Relaxed structures from a DFT study of Ag substituting for Al at the coincidence interface of Al-terminated θ-CuAl2(001) with two sheets of graphene

They can include metastable forms and reference structures, such as a clean host or a free molecule. Learned potentials proposed many of the starting structures, and made any amorphous part.

A periodic cell (AgAl63Cu32), relaxed in r2SCAN+rVV10:
96
Lattice="11.9776 0 0 0 11.9776 0 0 0 9.5793" pbc="T T T"
Al 2.057 0.941 0
Al 5.074 2.029 0.002
Al 3.944 5.015 0.001
Al 2.02 6.94 -0.001
Al 9.937 11.027 0
Cu 0.004 0.004 1.2
Cu 3.058 2.954 1.204
Cu 8.987 3 1.198
Cu 5.984 5.986 1.197
Cu 11.939 6.055 1.202
Cu 2.992 8.979 1.197
Cu 8.972 8.99 1.197
Cu 5.997 11.969 1.197
Al 3.957 0.938 2.396
Al 9.931 0.949 2.408
Al 0.973 2.046 2.392
Al 6.952 2.037 2.395
Al 5.047 3.944 2.401
Al 11.032 3.967 2.391
Al 2.02 5.013 2.354
Al 8.024 5.037 2.396
Al 3.931 6.925 2.39
Al 9.919 6.949 2.396
Al 0.951 8.042 2.402
Al 6.936 8.029 2.398
Al 5.037 9.933 2.397
Al 11.019 9.948 2.395
Al 2.041 11.021 2.397
Al 8.03 11.024 2.395
Cu 0.005 0.012 3.593
Cu 5.994 0.001 3.592
Cu 3.003 2.994 3.592
Cu 8.995 3.003 3.592
Cu -0.001 5.995 3.592
Cu 5.979 5.989 3.591
Cu 2.996 8.976 3.59
Cu 8.984 8.986 3.592
Al 2.055 0.95 4.789
Al 8.037 0.957 4.788
Al 5.042 2.041 4.789
Al 11.041 2.059 4.787
Al 6.941 3.947 4.787
Al 0.975 3.968 4.789
Al 3.943 5.034 4.787
Al 9.931 5.052 4.787
Al 2.04 6.939 4.788
Al 8.014 6.953 4.79
Al 5.041 8.033 4.789
Al 11.024 8.033 4.788
Al 0.953 9.936 4.788
Al 6.945 9.939 4.787
Al 3.957 11.012 4.789
Al 9.937 11.032 4.789
Cu 0.007 0.01 5.984
Cu 5.995 -0.001 5.984
Cu 3 2.995 5.986
Cu 8.994 3.003 5.984
Cu 0.002 5.995 5.985
Cu 5.981 5.988 5.985
Cu 2.995 8.977 5.986
Cu 8.983 8.987 5.985
Al 3.956 0.936 7.178
Al 9.931 0.95 7.167
Al 0.971 2.047 7.187
Al 6.953 2.037 7.179
Al 5.048 3.945 7.176
Al 11.031 3.966 7.185
Al 2.021 5.016 7.226
Al 8.023 5.036 7.182
Al 3.933 6.928 7.187
Al 9.919 6.949 7.179
Al 0.952 8.042 7.175
Al 6.937 8.027 7.179
Al 5.038 9.931 7.179
Al 11.021 9.946 7.182
Al 2.041 11.02 7.182
Al 8.029 11.024 7.182
Cu 0.003 0.004 8.377
Cu 3.062 2.954 8.374
Cu 8.988 2.999 8.376
Cu 5.982 5.986 8.381
Cu 11.937 6.057 8.373
Cu 2.994 8.978 8.38
Cu 8.974 8.99 8.379
Cu 5.994 11.97 8.379
Al 8.03 0.957 9.578
Al 10.965 1.982 9.578
Ag 0.871 3.866 9.575
Al 6.953 3.954 9.577
Al 9.928 5.053 9.576
Al 8.011 6.954 9.577
Al 5.031 8.024 9.577
Al 11.013 8.068 9.578
Al 0.96 9.95 9.578
Al 6.936 9.933 9.577
Al 3.961 11.008 9.577

A periodic cell (AgAl59C80Cu30), relaxed in r2SCAN+rVV10 with the first 58 atoms held:
170
Lattice="5.9905 5.9905 0 -11.981 5.9905 0 -0.4196 -0.4196 19.7198" pbc="T T T"
C -1.664 1.918 14.944
C -3.055 2.309 14.935
C 0.729 2.502 14.941
C -0.66 2.914 14.92
C -5.859 3.106 14.927
C -7.25 3.51 14.918
C -1.061 4.307 14.917
C -2.451 4.716 14.936
C -7.655 4.902 14.927
C -9.041 5.315 14.938
C -0.06 5.302 14.94
C -5.254 5.507 14.93
C 3.722 5.499 14.941
C 2.335 5.91 14.925
C -2.864 6.102 14.932
C -4.254 6.506 14.918
C -9.45 6.704 14.92
C -10.842 7.105 14.925
C 1.934 7.302 14.92
C -8.452 7.706 14.935
C 0.545 7.71 14.938
C -4.659 7.897 14.932
C -6.044 8.309 14.936
C -2.257 8.504 14.942
C -8.843 9.097 14.944
C -6.454 9.7 14.917
C -7.846 10.1 14.92
C -5.459 10.701 14.94
C -1.261 0.516 14.996
C 1.737 3.51 14.996
C -3.456 3.708 14.985
C -4.858 4.113 14.963
C 1.332 4.911 14.953
C -6.648 5.902 14.963
C -11.84 6.102 14.953
C -0.46 6.701 14.998
C -1.862 7.109 14.981
C -7.053 7.305 14.985
C -3.652 8.898 14.981
C -4.059 10.301 14.998
Cu -1.098 0.675 17.244
Cu 1.895 3.673 17.244
Cu -3.961 3.789 17.232
Cu -6.971 6.799 17.232
Cu -0.973 6.787 17.231
Cu -3.974 9.788 17.231
Al -3.086 1.701 18.49
Al -6.033 2.825 18.484
Al -0.11 2.755 18.494
Al -7.935 4.728 18.484
Al -1.942 4.727 18.487
Al 3.975 4.66 18.494
Al -10.982 5.792 18.486
Al -4.933 5.828 18.483
Al 1.022 5.769 18.486
Al -9.06 7.675 18.49
Al -3.03 7.73 18.478
Al -6.034 8.819 18.487
Al 1.432 2.112 1.117
Al -1.547 3.21 1.103
Al -5.632 5.13 1.08
Al 0.343 5.12 1.114
Al -8.632 6.232 1.095
Al -2.635 6.232 1.1
Al 3.33 6.203 1.115
Al -4.527 8.126 1.095
Al 1.461 8.12 1.097
Al -7.549 9.214 1.1
Al -1.531 9.227 1.105
Al -5.644 11.107 1.111
Cu -0.61 1.17 2.308
Cu -3.586 4.174 2.281
Cu 2.388 4.163 2.307
Cu -6.585 7.176 2.275
Cu -0.584 7.174 2.284
Cu -3.586 10.176 2.281
Al -2.629 2.137 3.488
Al -5.624 3.214 3.474
Al 0.365 3.193 3.508
Al -7.542 5.135 3.467
Al -1.546 5.138 3.462
Al 4.41 5.141 3.508
Al -10.552 6.206 3.488
Al -4.555 6.202 3.456
Al 1.436 6.202 3.491
Al -8.625 8.133 3.482
Al -2.625 8.136 3.472
Al -5.625 9.219 3.452
Cu -0.602 1.167 4.715
Cu -3.592 4.168 4.667
Cu 2.387 4.168 4.712
Cu -6.591 7.168 4.656
Cu -0.6 7.176 4.683
Cu -3.585 10.163 4.677
Al -4.549 2.111 5.833
Al -8.65 6.217 5.819
Al -2.66 6.212 5.777
Al -4.547 8.104 5.767
Al -7.531 9.23 5.839
Al 1.43 2.135 5.891
Al -1.529 3.225 5.854
Al -5.618 5.147 5.854
Al 0.344 5.144 5.858
Al 3.354 6.198 5.897
Al -1.545 9.216 5.877
Al -5.619 11.106 5.854
Cu -3.562 4.129 7.079
Cu -6.635 7.2 7.061
Cu -0.651 7.201 7.148
Cu -3.568 10.114 7.136
Cu -0.586 1.175 7.197
Cu 2.402 4.185 7.189
Al -2.938 7.831 8.012
Al -2.705 2.075 8.105
Al -5.652 3.274 8.081
Al 0.244 3.355 8.098
Al 4.597 4.986 8.089
Al -7.525 5.145 8.092
Al -10.474 6.19 8.124
Al 1.406 6.258 8.138
Al -8.671 8.074 8.101
Al -1.633 5.182 8.16
Al -5.559 9.091 8.175
Ag -4.786 5.989 8.463
C -1.178 0.555 11.623
C -2.57 0.958 11.621
C -0.175 1.558 11.621
C -2.975 2.352 11.615
C -4.369 2.756 11.62
C -0.579 2.951 11.619
C -1.972 3.355 11.616
C -7.168 3.55 11.631
C 1.817 3.55 11.623
C -8.561 3.954 11.623
C 0.425 3.955 11.62
C -4.773 4.149 11.634
C -6.165 4.553 11.641
C 2.821 4.553 11.621
C -2.377 4.748 11.615
C -3.769 5.152 11.627
C -8.965 5.347 11.616
C 0.02 5.347 11.617
C -10.359 5.752 11.612
C -1.373 5.752 11.613
C -6.569 5.945 11.634
C 2.418 5.946 11.618
C -7.962 6.35 11.62
C 1.024 6.35 11.611
C -4.173 6.545 11.628
C -5.566 6.949 11.627
C -10.763 7.146 11.618
C -1.777 7.145 11.623
C -3.169 7.549 11.628
C -8.367 7.744 11.616
C 0.619 7.744 11.616
C -9.76 8.148 11.621
C -0.774 8.148 11.623
C -5.971 8.342 11.616
C -7.364 8.747 11.617
C -3.573 8.941 11.622
C -4.966 9.346 11.613
C -7.768 10.139 11.62
C -5.371 10.739 11.617
C -6.764 11.143 11.62
Cu -1.04 0.73 19.623
Cu 1.949 3.731 19.624
Cu -3.996 3.767 19.604
Cu -6.994 6.765 19.601
Cu -1.004 6.763 19.607
Cu -3.997 9.757 19.605

A periodic cell (AgAl59C80Cu30), relaxed in r2SCAN+rVV10 with the first 58 atoms held:
170
Lattice="5.9905 5.9905 0 -11.981 5.9905 0 -0.4196 -0.4196 19.7198" pbc="T T T"
C -1.664 1.918 14.944
C -3.055 2.309 14.935
C 0.729 2.502 14.941
C -0.66 2.914 14.92
C -5.859 3.106 14.927
C -7.25 3.51 14.918
C -1.061 4.307 14.917
C -2.451 4.716 14.936
C -7.655 4.902 14.927
C -9.041 5.315 14.938
C -0.06 5.302 14.94
C -5.254 5.507 14.93
C 3.722 5.499 14.941
C 2.335 5.91 14.925
C -2.864 6.102 14.932
C -4.254 6.506 14.918
C -9.45 6.704 14.92
C -10.842 7.105 14.925
C 1.934 7.302 14.92
C -8.452 7.706 14.935
C 0.545 7.71 14.938
C -4.659 7.897 14.932
C -6.044 8.309 14.936
C -2.257 8.504 14.942
C -8.843 9.097 14.944
C -6.454 9.7 14.917
C -7.846 10.1 14.92
C -5.459 10.701 14.94
C -1.261 0.516 14.996
C 1.737 3.51 14.996
C -3.456 3.708 14.985
C -4.858 4.113 14.963
C 1.332 4.911 14.953
C -6.648 5.902 14.963
C -11.84 6.102 14.953
C -0.46 6.701 14.998
C -1.862 7.109 14.981
C -7.053 7.305 14.985
C -3.652 8.898 14.981
C -4.059 10.301 14.998
Cu -1.098 0.675 17.244
Cu 1.895 3.673 17.244
Cu -3.961 3.789 17.232
Cu -6.971 6.799 17.232
Cu -0.973 6.787 17.231
Cu -3.974 9.788 17.231
Al -3.086 1.701 18.49
Al -6.033 2.825 18.484
Al -0.11 2.755 18.494
Al -7.935 4.728 18.484
Al -1.942 4.727 18.487
Al 3.975 4.66 18.494
Al -10.982 5.792 18.486
Al -4.933 5.828 18.483
Al 1.022 5.769 18.486
Al -9.06 7.675 18.49
Al -3.03 7.73 18.478
Al -6.034 8.819 18.487
Al 1.433 2.114 1.116
Al -1.545 3.215 1.102
Al -5.63 5.133 1.087
Al 0.349 5.12 1.111
Al -8.631 6.233 1.095
Al -2.639 6.229 1.097
Al 3.333 6.203 1.117
Al -4.53 8.123 1.098
Al 1.463 8.12 1.096
Al -7.544 9.215 1.103
Al -1.529 9.231 1.098
Al -5.643 11.112 1.111
Cu -0.607 1.171 2.309
Cu -3.588 4.174 2.279
Cu 2.39 4.165 2.309
Cu -6.588 7.175 2.278
Cu -0.587 7.172 2.28
Cu -3.588 10.176 2.28
Al -2.627 2.144 3.489
Al -5.623 3.22 3.469
Al 0.374 3.198 3.51
Al -7.54 5.142 3.469
Al -1.553 5.128 3.457
Al 4.418 5.146 3.51
Al -10.549 6.214 3.485
Al -4.552 6.209 3.469
Al 1.442 6.203 3.486
Al -8.619 8.135 3.489
Al -2.622 8.142 3.457
Al -5.633 9.209 3.457
Cu -0.595 1.185 4.716
Cu -3.593 4.181 4.676
Cu 2.403 4.177 4.715
Cu -6.58 7.17 4.675
Cu -0.589 7.176 4.662
Cu -3.586 10.175 4.663
Al -4.522 2.136 5.825
Al 0.347 5.116 5.848
Al -8.624 6.245 5.825
Al -2.634 6.241 5.773
Al -4.521 8.131 5.775
Al -5.651 11.112 5.848
Al 1.44 2.15 5.899
Al -1.561 3.234 5.854
Al -5.637 5.129 5.867
Al 3.366 6.211 5.899
Al -7.527 9.2 5.853
Al -1.561 9.198 5.856
Cu -3.615 4.228 7.135
Cu -6.535 7.148 7.136
Cu -0.549 7.149 7.07
Cu -3.616 10.218 7.07
Cu -0.605 1.184 7.198
Cu 2.402 4.168 7.196
Al -4.266 6.494 8.015
Al -2.696 2.164 8.126
Al -5.664 3.228 8.086
Al 0.203 3.364 8.092
Al 4.58 4.977 8.093
Al -7.531 5.098 8.084
Al -10.473 6.268 8.107
Al 1.489 6.273 8.107
Al -8.595 8.078 8.131
Al -1.621 5.249 8.174
Al -5.516 9.14 8.175
Ag -2.427 8.341 8.451
C -1.185 0.684 11.623
C -2.578 1.087 11.621
C 1.21 1.284 11.618
C -0.182 1.688 11.621
C 2.213 2.287 11.62
C -2.982 2.481 11.614
C -4.376 2.886 11.617
C -0.587 3.08 11.62
C -1.979 3.484 11.616
C -7.176 3.68 11.641
C 1.81 3.679 11.623
C -8.568 4.084 11.635
C 0.417 4.084 11.622
C -4.78 4.279 11.624
C 4.206 4.278 11.618
C -6.173 4.683 11.634
C 2.813 4.682 11.621
C -2.384 4.877 11.614
C -3.777 5.282 11.62
C 5.21 5.282 11.62
C -8.972 5.476 11.62
C 0.013 5.476 11.62
C -10.366 5.881 11.614
C -1.38 5.881 11.618
C -6.576 6.075 11.625
C 2.41 6.075 11.62
C -7.969 6.479 11.617
C 1.016 6.479 11.615
C -4.181 6.674 11.627
C -5.573 7.078 11.621
C -1.784 7.274 11.633
C -3.177 7.678 11.635
C -8.374 7.873 11.613
C 0.611 7.873 11.62
C -0.781 8.278 11.634
C -5.978 8.471 11.614
C -7.371 8.876 11.615
C -3.581 9.071 11.634
C -4.974 9.475 11.618
C -5.379 10.868 11.619
Cu -1.042 0.733 19.623
Cu 1.953 3.729 19.625
Cu -3.998 3.765 19.602
Cu -6.995 6.764 19.601
Cu -1.005 6.762 19.607
Cu -3.998 9.755 19.607

A periodic cell (AgAl59C80Cu30), relaxed in r2SCAN+rVV10 with the first 58 atoms held:
170
Lattice="5.9905 5.9905 0 -11.981 5.9905 0 -0.4196 -0.4196 19.7198" pbc="T T T"
C -1.664 1.918 14.944
C -3.055 2.309 14.935
C 0.729 2.502 14.941
C -0.66 2.914 14.92
C -5.859 3.106 14.927
C -7.25 3.51 14.918
C -1.061 4.307 14.917
C -2.451 4.716 14.936
C -7.655 4.902 14.927
C -9.041 5.315 14.938
C -0.06 5.302 14.94
C -5.254 5.507 14.93
C 3.722 5.499 14.941
C 2.335 5.91 14.925
C -2.864 6.102 14.932
C -4.254 6.506 14.918
C -9.45 6.704 14.92
C -10.842 7.105 14.925
C 1.934 7.302 14.92
C -8.452 7.706 14.935
C 0.545 7.71 14.938
C -4.659 7.897 14.932
C -6.044 8.309 14.936
C -2.257 8.504 14.942
C -8.843 9.097 14.944
C -6.454 9.7 14.917
C -7.846 10.1 14.92
C -5.459 10.701 14.94
C -1.261 0.516 14.996
C 1.737 3.51 14.996
C -3.456 3.708 14.985
C -4.858 4.113 14.963
C 1.332 4.911 14.953
C -6.648 5.902 14.963
C -11.84 6.102 14.953
C -0.46 6.701 14.998
C -1.862 7.109 14.981
C -7.053 7.305 14.985
C -3.652 8.898 14.981
C -4.059 10.301 14.998
Cu -1.098 0.675 17.244
Cu 1.895 3.673 17.244
Cu -3.961 3.789 17.232
Cu -6.971 6.799 17.232
Cu -0.973 6.787 17.231
Cu -3.974 9.788 17.231
Al -3.086 1.701 18.49
Al -6.033 2.825 18.484
Al -0.11 2.755 18.494
Al -7.935 4.728 18.484
Al -1.942 4.727 18.487
Al 3.975 4.66 18.494
Al -10.982 5.792 18.486
Al -4.933 5.828 18.483
Al 1.022 5.769 18.486
Al -9.06 7.675 18.49
Al -3.03 7.73 18.478
Al -6.034 8.819 18.487
Al 1.435 2.109 1.114
Al -1.546 3.215 1.098
Al -5.629 5.131 1.085
Al 0.343 5.121 1.109
Al -8.63 6.23 1.095
Al -2.634 6.226 1.105
Al 3.332 6.203 1.117
Al -4.531 8.125 1.099
Al 1.462 8.121 1.099
Al -7.544 9.214 1.097
Al -1.531 9.227 1.106
Al -5.645 11.107 1.107
Cu -0.611 1.174 2.301
Cu -3.584 4.175 2.282
Cu 2.385 4.166 2.3
Cu -6.584 7.172 2.281
Cu -0.586 7.17 2.287
Cu -3.587 10.171 2.287
Al -2.628 2.139 3.482
Al -5.616 3.21 3.479
Al 0.366 3.198 3.508
Al -7.546 5.139 3.478
Al -1.548 5.133 3.48
Al 4.418 5.139 3.503
Al -10.55 6.212 3.469
Al -4.547 6.206 3.457
Al 1.438 6.2 3.484
Al -8.625 8.132 3.467
Al -2.624 8.132 3.464
Al -5.623 9.206 3.467
Cu -0.602 1.175 4.709
Cu -3.578 4.174 4.673
Cu 2.394 4.176 4.706
Cu -6.571 7.167 4.671
Cu -0.594 7.162 4.678
Cu -3.586 10.153 4.679
Al -4.52 2.109 5.826
Al -5.633 5.106 5.811
Al -8.649 6.239 5.832
Al -2.666 6.244 5.824
Al -7.527 9.202 5.786
Al -1.53 9.207 5.823
Al -5.624 11.105 5.794
Al 1.443 2.136 5.879
Al -1.532 3.216 5.857
Al 0.359 5.118 5.861
Al 3.389 6.176 5.945
Al -4.575 8.157 5.885
Cu -3.586 4.179 7.115
Cu -6.619 7.124 7.087
Cu -0.605 7.168 7.124
Cu -3.549 10.199 7.1
Cu -0.593 1.137 7.196
Cu 2.436 4.179 7.189
Al -7.192 10.766 8.031
Al -2.69 2.115 8.114
Al -5.639 3.23 8.099
Al 0.318 3.263 8.123
Al -7.491 5.082 8.096
Al -1.534 5.114 8.11
Al -10.47 6.235 8.126
Al -4.533 6.222 8.077
Al 1.46 6.267 8.117
Al -8.613 8.098 8.137
Al -2.664 8.1 8.076
Ag -5.344 8.909 8.52
C -1.157 0.583 11.624
C -2.549 0.986 11.62
C -0.154 1.587 11.623
C -2.954 2.38 11.613
C -4.348 2.785 11.615
C -0.558 2.979 11.62
C -1.951 3.383 11.615
C -7.147 3.578 11.632
C 1.838 3.579 11.626
C -8.54 3.982 11.625
C 0.445 3.983 11.622
C -4.752 4.177 11.626
C -6.145 4.581 11.634
C 2.842 4.582 11.622
C -2.356 4.776 11.613
C -3.749 5.181 11.622
C -8.944 5.375 11.615
C 0.041 5.375 11.617
C -10.338 5.78 11.613
C -1.352 5.78 11.614
C -6.548 5.974 11.627
C 2.438 5.974 11.617
C -7.941 6.378 11.616
C 1.045 6.378 11.611
C -4.152 6.573 11.628
C -5.545 6.976 11.624
C -10.743 7.174 11.621
C -1.757 7.173 11.625
C -3.149 7.577 11.631
C -8.347 7.772 11.617
C 0.64 7.772 11.615
C -9.74 8.177 11.624
C -0.753 8.176 11.625
C -5.951 8.37 11.613
C -7.343 8.776 11.62
C -3.552 8.969 11.626
C -4.946 9.375 11.611
C -7.747 10.168 11.623
C -5.351 10.768 11.619
C -6.744 11.171 11.623
Cu -1.042 0.732 19.619
Cu 1.949 3.73 19.621
Cu -3.997 3.766 19.604
Cu -6.994 6.764 19.603
Cu -1.004 6.764 19.61
Cu -3.998 9.755 19.61

A periodic cell (AgAl59C80Cu30), relaxed in r2SCAN+rVV10 with the first 58 atoms held:
170
Lattice="5.9905 5.9905 0 -11.981 5.9905 0 -0.4196 -0.4196 19.7198" pbc="T T T"
C -1.664 1.918 14.944
C -3.055 2.309 14.935
C 0.729 2.502 14.941
C -0.66 2.914 14.92
C -5.859 3.106 14.927
C -7.25 3.51 14.918
C -1.061 4.307 14.917
C -2.451 4.716 14.936
C -7.655 4.902 14.927
C -9.041 5.315 14.938
C -0.06 5.302 14.94
C -5.254 5.507 14.93
C 3.722 5.499 14.941
C 2.335 5.91 14.925
C -2.864 6.102 14.932
C -4.254 6.506 14.918
C -9.45 6.704 14.92
C -10.842 7.105 14.925
C 1.934 7.302 14.92
C -8.452 7.706 14.935
C 0.545 7.71 14.938
C -4.659 7.897 14.932
C -6.044 8.309 14.936
C -2.257 8.504 14.942
C -8.843 9.097 14.944
C -6.454 9.7 14.917
C -7.846 10.1 14.92
C -5.459 10.701 14.94
C -1.261 0.516 14.996
C 1.737 3.51 14.996
C -3.456 3.708 14.985
C -4.858 4.113 14.963
C 1.332 4.911 14.953
C -6.648 5.902 14.963
C -11.84 6.102 14.953
C -0.46 6.701 14.998
C -1.862 7.109 14.981
C -7.053 7.305 14.985
C -3.652 8.898 14.981
C -4.059 10.301 14.998
Cu -1.098 0.675 17.244
Cu 1.895 3.673 17.244
Cu -3.961 3.789 17.232
Cu -6.971 6.799 17.232
Cu -0.973 6.787 17.231
Cu -3.974 9.788 17.231
Al -3.086 1.701 18.49
Al -6.033 2.825 18.484
Al -0.11 2.755 18.494
Al -7.935 4.728 18.484
Al -1.942 4.727 18.487
Al 3.975 4.66 18.494
Al -10.982 5.792 18.486
Al -4.933 5.828 18.483
Al 1.022 5.769 18.486
Al -9.06 7.675 18.49
Al -3.03 7.73 18.478
Al -6.034 8.819 18.487
Al 1.434 2.114 1.11
Al -1.554 3.216 1.103
Al -5.631 5.133 1.091
Al 0.34 5.123 1.113
Al -8.633 6.234 1.094
Al -2.637 6.227 1.104
Al 3.324 6.209 1.109
Al -4.53 8.122 1.094
Al 1.453 8.127 1.105
Al -7.546 9.217 1.098
Al -1.535 9.221 1.107
Al -5.649 11.103 1.1
Cu -0.616 1.174 2.295
Cu -3.59 4.178 2.293
Cu 2.387 4.172 2.296
Cu -6.582 7.178 2.274
Cu -0.595 7.172 2.296
Cu -3.592 10.169 2.278
Al -2.641 2.145 3.489
Al -5.62 3.203 3.489
Al 0.354 3.217 3.474
Al -7.543 5.142 3.451
Al -1.571 5.145 3.493
Al 4.418 5.133 3.492
Al -10.56 6.204 3.467
Al -4.56 6.208 3.474
Al 1.428 6.204 3.493
Al -8.628 8.136 3.478
Al -2.632 8.13 3.471
Al -5.638 9.212 3.463
Cu -0.614 1.177 4.686
Cu -3.606 4.175 4.694
Cu 2.39 4.173 4.699
Cu -6.6 7.181 4.669
Cu -0.607 7.167 4.698
Cu -3.602 10.159 4.659
Al 1.43 2.115 5.794
Al -5.659 5.146 5.83
Al -8.661 6.216 5.768
Al -4.562 8.099 5.813
Al -1.535 9.225 5.831
Al -4.562 2.137 5.878
Al -1.553 3.242 5.856
Al 0.354 5.129 5.863
Al -2.651 6.209 5.858
Al 3.33 6.212 5.856
Al -7.546 9.216 5.885
Al -5.623 11.139 5.87
Cu -0.639 1.212 7.113
Cu -6.651 7.193 7.127
Cu -3.565 10.102 7.06
Cu 2.419 4.128 7.173
Cu -3.614 4.187 7.161
Cu -0.596 7.187 7.168
Al -8.944 7.821 8.023
Al -2.704 2.096 8.11
Al 0.342 3.211 8.131
Al -5.78 3.384 8.071
Al -1.489 5.078 8.106
Al 4.507 5.091 8.093
Al -4.598 6.249 8.113
Al 1.478 6.209 8.132
Al -2.711 8.05 8.078
Al -5.612 9.2 8.105
Al -7.672 5.212 8.169
Ag -10.754 5.933 8.487
C -1.249 0.546 11.634
C -2.641 0.95 11.629
C 1.146 1.147 11.627
C -0.246 1.55 11.631
C 2.15 2.149 11.629
C -3.046 2.343 11.619
C -4.44 2.748 11.618
C -0.65 2.942 11.626
C -2.042 3.347 11.62
C -7.239 3.542 11.636
C 1.747 3.542 11.63
C -8.632 3.946 11.631
C 0.354 3.946 11.627
C -4.844 4.141 11.628
C -6.236 4.545 11.638
C 2.75 4.545 11.627
C -2.447 4.739 11.616
C -3.84 5.144 11.623
C 5.146 5.144 11.631
C -9.035 5.338 11.625
C -0.05 5.338 11.621
C -10.43 5.743 11.619
C -1.443 5.743 11.615
C -6.64 5.937 11.632
C 2.347 5.937 11.625
C -8.033 6.342 11.625
C 0.953 6.342 11.615
C -4.244 6.537 11.628
C -5.637 6.941 11.625
C -1.848 7.137 11.626
C -3.241 7.54 11.632
C -8.438 7.735 11.622
C 0.548 7.735 11.617
C -0.845 8.14 11.627
C -6.042 8.334 11.618
C -7.435 8.738 11.619
C -3.644 8.933 11.629
C -5.038 9.337 11.62
C -7.839 10.131 11.624
C -5.443 10.73 11.627
Cu -1.042 0.733 19.618
Cu 1.95 3.732 19.617
Cu -4 3.767 19.609
Cu -6.995 6.764 19.6
Cu -1.004 6.761 19.612
Cu -3.997 9.756 19.605

A periodic cell (AgAl59C80Cu30), relaxed in r2SCAN+rVV10 with the first 58 atoms held:
170
Lattice="5.9905 5.9905 0 -11.981 5.9905 0 -0.4196 -0.4196 19.7198" pbc="T T T"
C -1.664 1.918 14.944
C -3.055 2.309 14.935
C 0.729 2.502 14.941
C -0.66 2.914 14.92
C -5.859 3.106 14.927
C -7.25 3.51 14.918
C -1.061 4.307 14.917
C -2.451 4.716 14.936
C -7.655 4.902 14.927
C -9.041 5.315 14.938
C -0.06 5.302 14.94
C -5.254 5.507 14.93
C 3.722 5.499 14.941
C 2.335 5.91 14.925
C -2.864 6.102 14.932
C -4.254 6.506 14.918
C -9.45 6.704 14.92
C -10.842 7.105 14.925
C 1.934 7.302 14.92
C -8.452 7.706 14.935
C 0.545 7.71 14.938
C -4.659 7.897 14.932
C -6.044 8.309 14.936
C -2.257 8.504 14.942
C -8.843 9.097 14.944
C -6.454 9.7 14.917
C -7.846 10.1 14.92
C -5.459 10.701 14.94
C -1.261 0.516 14.996
C 1.737 3.51 14.996
C -3.456 3.708 14.985
C -4.858 4.113 14.963
C 1.332 4.911 14.953
C -6.648 5.902 14.963
C -11.84 6.102 14.953
C -0.46 6.701 14.998
C -1.862 7.109 14.981
C -7.053 7.305 14.985
C -3.652 8.898 14.981
C -4.059 10.301 14.998
Cu -1.098 0.675 17.244
Cu 1.895 3.673 17.244
Cu -3.961 3.789 17.232
Cu -6.971 6.799 17.232
Cu -0.973 6.787 17.231
Cu -3.974 9.788 17.231
Al -3.086 1.701 18.49
Al -6.033 2.825 18.484
Al -0.11 2.755 18.494
Al -7.935 4.728 18.484
Al -1.942 4.727 18.487
Al 3.975 4.66 18.494
Al -10.982 5.792 18.486
Al -4.933 5.828 18.483
Al 1.022 5.769 18.486
Al -9.06 7.675 18.49
Al -3.03 7.73 18.478
Al -6.034 8.819 18.487
Al 1.435 2.109 1.11
Al -1.547 3.216 1.098
Al -5.63 5.134 1.086
Al 0.34 5.122 1.107
Al -8.625 6.225 1.102
Al -2.633 6.227 1.105
Al 3.328 6.207 1.106
Al -4.526 8.122 1.098
Al 1.459 8.123 1.103
Al -7.541 9.214 1.097
Al -1.532 9.226 1.104
Al -5.644 11.103 1.106
Cu -0.61 1.168 2.296
Cu -3.59 4.182 2.285
Cu 2.39 4.164 2.296
Cu -6.579 7.172 2.28
Cu -0.593 7.177 2.289
Cu -3.585 10.168 2.284
Al -2.635 2.143 3.47
Al -5.615 3.207 3.49
Al 0.363 3.2 3.484
Al -7.54 5.134 3.475
Al -1.558 5.142 3.487
Al 4.425 5.131 3.493
Al -10.544 6.204 3.468
Al -4.549 6.205 3.47
Al 1.436 6.208 3.47
Al -8.618 8.127 3.468
Al -2.623 8.133 3.473
Al -5.618 9.202 3.476
Cu -0.586 1.167 4.691
Cu -3.587 4.178 4.687
Cu 2.402 4.159 4.69
Cu -6.583 7.158 4.669
Cu -0.6 7.17 4.691
Cu -3.576 10.164 4.675
Al -1.533 3.208 5.797
Al -5.628 5.111 5.838
Al 0.365 5.115 5.797
Al -8.659 6.248 5.827
Al -4.526 8.104 5.815
Al -7.515 9.202 5.823
Al -1.527 9.207 5.849
Al -5.624 11.093 5.827
Al -4.544 2.132 5.852
Al 1.407 2.17 5.904
Al -2.611 6.186 5.915
Al 3.332 6.233 5.857
Cu -0.639 1.128 7.121
Cu 2.457 4.219 7.116
Cu -6.599 7.158 7.112
Cu -3.576 10.176 7.118
Cu -3.555 4.182 7.159
Cu -0.607 7.133 7.166
Al -1.244 4.819 8.028
Al -2.667 2.106 8.13
Al -5.633 3.225 8.121
Al 4.548 5.024 8.089
Al -7.486 5.083 8.085
Al -10.511 6.237 8.089
Al 1.467 6.229 8.138
Al -4.539 6.253 8.098
Al -8.645 8.107 8.087
Al -2.702 8.095 8.09
Al -5.587 9.164 8.13
Ag 0.609 2.981 8.491
C -1.161 0.495 11.629
C -0.158 1.498 11.632
C -2.958 2.292 11.617
C -4.352 2.697 11.618
C -0.562 2.891 11.628
C -1.955 3.296 11.621
C -7.151 3.49 11.632
C 1.835 3.49 11.632
C 0.441 3.895 11.628
C -4.756 4.089 11.627
C -6.148 4.493 11.634
C 2.838 4.493 11.626
C -2.359 4.688 11.618
C -3.752 5.093 11.623
C -8.948 5.287 11.619
C 0.037 5.287 11.622
C -10.341 5.692 11.619
C -1.355 5.691 11.619
C -6.552 5.885 11.625
C 2.434 5.885 11.62
C -7.945 6.29 11.619
C 1.041 6.29 11.613
C -4.156 6.485 11.625
C -5.549 6.889 11.62
C 3.437 6.889 11.624
C -10.746 7.085 11.632
C -1.76 7.085 11.626
C -3.152 7.489 11.629
C -8.35 7.683 11.621
C 0.636 7.684 11.617
C -9.743 8.088 11.634
C -0.757 8.088 11.625
C -5.954 8.282 11.612
C -7.346 8.687 11.617
C -3.556 8.881 11.624
C -4.95 9.286 11.613
C -2.553 9.884 11.625
C -7.751 10.079 11.623
C -5.354 10.679 11.62
C -6.747 11.083 11.625
Cu -1.04 0.732 19.618
Cu 1.95 3.729 19.62
Cu -3.999 3.767 19.605
Cu -6.994 6.764 19.603
Cu -1.006 6.764 19.608
Cu -3.998 9.755 19.608
